DFT results

When stannite CZGSe (-3.6% uniaxial strain along [100], other dimensions held) is calculated with r²SCAN, the average distance from each atom to its closest neighbor is 2.376 Å, the shortest center-to-vertex distance in the Se coordination polyhedron is 2.363 Å and the maximum distance from Se to its first-shell neighbors is 2.442 Å.
When monoclinic CaFeOS in P2<sub>1</sub> (+2.4% biaxial strain in the (100) plane) is calculated with PBEsol+U, the maximum atom-resolved spin moment is 3.691 μ_B.
When trigonal Sr<sub>2</sub>SiN<sub>2</sub>F<sub>2</sub> in P-3m1 is calculated with r²SCAN (remark: without LO-TO splitting), the highest Γ-point phonon frequency is 1302 1/cm.
When tetragonal Ca<sub>2</sub>RuN<sub>2</sub> in I4/mmm is calculated with GGA-PBEsol, the phonon contribution to the basal-plane electrical resistivity at 300 K is 30.73 μΩ cm, the ρ<sub>c</sub> (phonon-limited, 300 K) is 38.97 μΩ cm, the electron-phonon coupling strength λ is 0.471 and the electron MFP at 300 K is 8.432 nm.
We ran r2SCAN+D3(BJ) on CdAlB4 in Immm and found that its theoretical band-gap energy is 0.00 eV.
When Cd2Pb2SSe3 in P3m1 is calculated with GGA-PBEsol, the directionally averaged hole effective mass (harmonic mean) is 0.647 mₑ.
When tetragonal ZrNiSi<sub>2</sub> in P4/nmm is calculated with LDA, the density of states N(E) averaged over approximately E<sub>F</sub> ± 0.2 eV is 0.620 states/eV per atom.
When hexagonal Ti<sub>4</sub>CuInN<sub>2</sub> in P-6m2 is calculated with PET-OMat-S (machine-learned potential), the Voigt–Reuss–Hill shear modulus is 75.38 GPa, the Young's modulus (Voigt–Reuss–Hill average) is 191.4 GPa, the C<sub>11</sub> is 255.8 GPa, the C<sub>12</sub> is 75.85 GPa, the C<sub>13</sub> is 90.04 GPa and the C<sub>33</sub> is 223.9 GPa.
When tetragonal BaCuP in I4<sub>1</sub>md is calculated with r²SCAN, the lowest optical phonon frequency at Γ (imaginary shown as negative) is 68.98 1/cm.
We ran MACE-MPA-0 (machine-learned potential) on MnP-type ZrTe in Pnma and found that its formation energy is -0.90 eV/atom.
We ran r²SCAN on Rb2CaMgSb2 in P-4m2 and found that its static relative permittivity is 10.8.
We ran PBEsol+DMFT on CsCl-type RuSi in Pm-3m and found that its largest lasting magnetic moment of any d shell in the paramagnetic regime is 0.042 μ_B, its max. instantaneous d moment is 1.396 μ_B and its quasiparticle mass renormalisation is 1.052.
We ran vdW-DF2 on tetragonal LiAgAlGaS<sub>4</sub> in I-4 and found that its volume per atom is 22.1 Å^3/atom.
We ran SevenNet-0 (machine-learned potential) on orthorhombic NbWPt<sub>2</sub> in Pmmm and found that its volume per atom is 15.9 Å^3/atom.
We ran PET-OMat-S (machine-learned potential) on tetragonal ordered In<sub>0.5</sub>Al<sub>0.5</sub>P in I-42d (-1.5% biaxial strain in the (001) plane) and found that its lowest optical phonon frequency at Γ (imaginary shown as negative) is 79.41 1/cm.
We ran GGA-PBEsol on trigonal ordered Cs<sub>0.5</sub>Rb<sub>0.5</sub>CdP in P-3m1 (remark: without LO-TO splitting) and found that its highest Γ-point phonon frequency is 272 1/cm.
We ran GGA-PBEsol on wurtzite cadmium(II) sulfide (-1% uniaxial strain along [0001]) and found that its theoretical minimum direct band gap is 1.123 eV. Experimentally, unstrained CdS (wurtzite, P63mc) has a band gap of 2.45 eV (direct).
When trigonal In<sub>2</sub>GaN<sub>3</sub> in P-3m1 (+0.75% uniaxial strain along [0001]) is calculated with LDA, the energy difference ΔE with respect to the unstrained lattice is 0.602 meV atom⁻¹ and the uniaxial stress σ (positive in tension) is 2.768 GPa.
We ran GGA-PBEsol on Mg4CdZnO6 in P-3m1 and found that its static relative permittivity is 14.1.
We ran DD-RSH-CAM on K2Li2ZrTe4 in C222 and found that its theoretical band-gap energy is 2.84 eV.
We ran PET-OMAD-S+D3(BJ) (machine-learned potential) on γ-H4NBr in P4/nmm (+1.5% uniaxial strain along [100], other dimensions held) (remark: without LO-TO splitting) and found that its highest Γ-point phonon frequency is 3107 1/cm. When unstrained H4NBr (phase II, disordered cubic (CsCl type), P-43m) is measured, the highest zone-centre phonon is 3135 cm⁻¹ (single crystal, 300 K, F2 N-H stretch (nu3), highest Raman-active fundamental, Raman scattering).
We ran TASK on CsNaMg2P2 in P4mm and found that its directionally averaged hole effective mass (harmonic mean) is 0.843 mₑ.
When tetragonal ordered GaP<sub>0.8</sub>As<sub>0.2</sub> in I-4m2 is calculated with GGA-PBEsol (remark: doubtful), the conduction-band effective mass is 0.28 mₑ.
When Sc2InY3N6 in P-3m1 is calculated with r²SCAN, the directionally averaged hole effective mass (harmonic mean) is 0.638 mₑ.